Computed values

DFT-PBEsol predicts that Cu2NiCoRu2Ti6 [I4mm] has a S-wave velocity of the polycrystalline material of 2.855 km/s and a Debye temperature from elastic constants of 399.7 K.
hybrid DFT (HSE06) gives AgZnInS3 [Cm] a mass per unit volume of 4.608 g cm⁻³, a ⟨dNN⟩ of 2.395 Å, a cell length a of 13.36 Å, a cell length b of 3.980 Å, a lattice constant c of 5.774 Å and a β (conventional cell) of 115.6 degrees.
DFT-PBEsol gives WC-type MoP a DOS within ~0.4 eV of EF of 0.397 states/eV per atom.
DFT-PBEsol predicts that CuGaAl [I4mm] has a DOS within ~0.2 eV of EF of 0.338 states/eV per atom, an average electron speed at the Fermi level of 12.04 10⁵ m/s, a polarization-averaged intraband plasma energy of 10.46 eV, an in-plane Drude plasma frequency of 10.53 eV, an intraband plasma energy for polarisation parallel to the c axis of 10.33 eV and a bulk resistivity × MFP, directional mean of 6.137 10⁻¹⁶ Ω m².